{"formula": "fourth intermediate in the aqueous cleavage of the Si-N bond of Si(NHSiH3)2(NH2)-NHSiH3 (a cluster model of silicon nitride) by water (helped by NH3)", "case": "3 further explicit waters, etchant at 1 mol/L, associative path; at this point: adduct", "xc": "B3LYP-D4/C-PCM", "interatomic distance r(Si-N) for the bond to the departing group [angstrom]": 2.041, "length of the new Si-O bond [angstrom]": 1.606, "∠(new bond, bond to LG) [deg]": 88}
{"formula": "clean C54-TiSi2(001)", "case": "C atom (bonded to N and 3 C) of intact adsorbed Ta(NtBu)(NEt2)3, areal coverage of 0.64 per square nanometer", "xc": "r2SCAN ΔSCF on r2SCAN+rVV10 geometries", "remark": "its lab check passed, but had no case like this; the thin slab distorts; the surface is metastable, as it has a lower form; partly dissociated, with a bond stretched by over 18%; at best metastable, as a reacted form is lower; a bond of the surface opens", "C 1s core-level binding energy (CLBE, Fermi-level reference, aligned to one measured peak) [eV]": 286.56}
{"formula": "polar o-Hf0.5Zr0.5O2 co-doped on the cation sublattice with Al (6.25%) and Ta (6.25%)", "case": "(001) epitaxial film, biaxial strain of -2%, alloy modelled by one Hf14Zr14Al2Ta2O64 SQS, spatially uniform switching by oxygen transit through the metal planes, via Pbcm", "xc": "LDA", "remark": "the same calculation in r2SCAN+rVV10 missed its lab check; real films switch at far lower fields", "intrinsic coercive field from the maximum slope of the switching path, forward [MV/cm]": 15.3, "E_c,int from the path's maximum slope, backward direction [MV/cm]": 13.6}
{"formula": "amorphous mixed oxide of indium, gallium and zinc in the atomic proportions 10:1:1", "case": "In atom (bonded to 5 O; 3.46 Å from the defect) at an O vacancy with one H 2.5 Å away (charge -1; as H on metal; the missing O was bonded to 2 In and 1 Ga; the metals nearest to the vacant site are In at 1.4 Å, Ga at 1.6 Å, In at 2.2 Å, In at 3.2 Å and In at 3.5 Å)", "xc": "HSE06 on r2SCAN geometries", "remark": "such values missed their lab check, which had only other elements; a learned potential made the glass; metals trap two of the electrons, and in HSE06 such forms are almost never as stable as charge +1", "nuclear quadrupole interaction constant C_Q(¹¹⁵In) [MHz]": 225}
{"formula": "gaseous SiPhCl3", "case": "name: trichloro(phenyl)silane", "xc": "binary-encounter-Bethe (BEB) theory on G0W0 levels//ωB97X-D3(BJ)", "remark": "this method missed its lab check", "maximum total electron ionization cross section σ_max [Å²]": 26.3}
{"formula": "amorphous In-Ga-Zn oxide (In:Ga:Zn = 2:2:1)", "case": "O atom (neighbours Ga at 1.85 Å (which has 4 O), Ga at 1.96 Å (5 O), In at 2.09 Å (6 O)), defect-free, quenched sample 6, 1 eV broadening, energy scale calibrated to ZnO's measured peak", "xc": "r2SCAN with a full core hole", "remark": "not checked against measurements; a learned potential made the glass", "O K-edge absorption cross section at the 1st of 4 peaks [Mb]": 1.15, "O K-edge XANES peak height (absolute cross section, 2nd of 4 peaks) [Mb]": 0.86, "peak absorption cross section σ_peak at the oxygen K edge (3rd peak out of 4) [Mb]": 0.68, "O K-edge XAS intensity at the top of peak 4 of 4 (as a cross section) [Mb]": 0.40}
{"formula": "bare Al(111)", "case": "ordered monolayer of the carboxylic acid C11H5F17O2 (R-COOH → RCOO* + ½ H2, R = 1H,1H,2H,2H-perfluorodecyl)", "xc": "BEEF-vdW on rev-vdW-DF2 geometries", "remark": "not checked against measurements; a thicker slab binds a little more weakly; a small difference, which magnifies errors", "differential reaction energy per molecule from 2.42 to 2.90 molecules/nm² (negative = favorable) [eV]": -2.7, "differential reaction energy per molecule from 2.90 to 3.63 molecules/nm² (negative = favorable) [eV]": -2.3}
{"formula": "MoP", "sg": "P-6m2", "case": "interstitial O, under 1 bar each of H2O and H2, if no compound forms", "xc": "r2SCAN+rVV10 on rescaled r2SCAN geometries", "remark": "not checked against measurements", "log10 of the oxygen solubility (atoms per host atom) at 100 °C": -35.6, "log10 of the oxygen solubility (atoms per host atom) at 400 °C": -20.8, "log10 of the oxygen solubility (atoms per host atom) at 800 °C": -13.8}
{"formula": "fragmentation of surface-bound CH2C(CH2)NCHCH into CH2C(CH2)N and C2H2 adsorbates on NiSi(010) (Ni and Si in the terminating layer, unit cell edges b < a < c)", "xc": "harmonic transition-state theory on r2SCAN+rVV10//rev-vdW-DF2", "remark": "the same calculation in rev-vdW-DF2 missed its lab check on barriers", "lg(k_fwd/s⁻¹) at 200 °C": 4.5, "lg(k_fwd/s⁻¹) at 300 °C": 5.9, "lg(k_fwd/s⁻¹) at 400 °C": 6.9, "log10(k_rev/s⁻¹) at 300 °C, per site at unit coverages": 3.5}
{"formula": "TiN(100) clean surface", "case": "reaction SiH2I2 → SiH2I* + I* (dissociative adsorption), 1.16 nm² simulation cell", "xc": "rev-vdW-DF2//r2SCAN+rVV10", "remark": "not checked against measurements; its electronic state is in doubt", "precursor-state adsorption energy before reaction (negative = bound) [eV]": -2.18, "overall reaction energy, from the separated reactants to the product [eV]": -2.14}
{"formula": "an O vacancy near the interface of amorphous Al2O3 on β-Ga2O3(-201)", "case": "6.0 Å into the β-Ga2O3 from interface 2, total charge +1, reaction: H in the O vacancy → the vacancy + H on a nearby anion", "xc": "r2SCAN + harmonic transition-state theory", "remark": "one path at one site in one model; only H's modes are counted; no tunnelling; not checked against measurements", "hydrogen-to-deuterium isotope effect on the forward reaction rate at 125 °C": 1.7, "hydrogen-to-deuterium isotope effect on the forward reaction rate at 400 °C": 1.5, "k_H/k_D for the reverse reaction at 125 °C": 4.0, "k_H/k_D for the reverse reaction at 400 °C": 2.4}
{"formula": "gas-phase dissociative ionization e⁻ + TiCl2(NMe2) → TiCl2 + NMe2⁺ (rearranged) + 2 e⁻", "xc": "PBE0-D3(BJ)//ωB97X-D3(BJ)", "remark": "not checked against measurements", "thermochemical onset at 0 K [eV]": 9.27}
{"formula": "cubic In2O3", "case": "O–Sn defect pair (O(i)–Sn(In)), charge 0, spin 1/2, on the In site with 6 O at a mean 2.19 Å, about C1 symmetry, nucleus: O with 4 In at 2.08 to 2.25 Å, 2.52 Å from the atom with the most spin", "xc": "HSE06", "remark": "this charge is never the stable one", "PAW-sphere p spin population of the atom [electrons]": 0.023}
{"formula": "InF3(01-12)", "case": "ligand transfer F* + AlCl(CH3)2 → CH3* + AlFCl(CH3), which hands CH3 to a top In atom (originally bonded to 6 F; already with 1 CH3 in place of as many F), 1.17 nm² cell", "xc": "HSE06-D3(BJ)//r2SCAN+rVV10", "remark": "r2SCAN+rVV10 missed its lab check on barriers; a higher saddle may lie on the way; a lower path may exist; other bonds change too; the barrier may be largely the molecule's release from another site", "reverse activation energy from the adsorbed products [eV]": 2.15, "effective activation energy E_a,eff (largest uphill climb from any state to a later one, desorption included) [eV]": 2.53}
{"formula": "initially unpassivated iridium (100) surface with chlorine adsorbed to an areal density of 3.4 atoms/nm²", "case": "in-plane supercell area: 1.18 nm2", "xc": "rev-vdW-DF2//r2SCAN+rVV10", "remark": "r2SCAN+rVV10 missed its lab check on level shifts", "electron work function [eV]": 5.56, "change in work function from the unmodified surface [eV]": -0.25}
{"formula": "amorphous oxide of Ga and Zn in the atomic ratio 1:5", "case": "Ga atom (bonded to 4 O; 2.58 Å from the defect) at interstitial H (charge +1; as a hydroxyl; nearest metals Zn at 2.3 Å, Zn at 2.4 Å, Zn at 2.4 Å, Ga at 2.6 Å and Zn at 3.1 Å)", "xc": "HSE06 on r2SCAN geometries", "remark": "such values missed their lab check; a learned potential made the glass; includes a lasting rearrangement of the glass", "⁷¹Ga quadrupole coupling C_Q (eQV_zz/h) [MHz]": 14.1}